r2SCAN predicts that 6H-SiC (P63mc) (started as P63mc (form 2)) (remark: doubtful: it includes the strain energy of another functional's geometry) has an energy relative to the R3m phase of -0.03 meV/atom.

PET-OMat-S (machine-learned potential) gives tungsten disulfide (WS2) (Pa-3, cubic) (remark: doubtful: it includes the strain energy of another functional's geometry) an energy relative to the R3m phase of 660.9 meV/atom.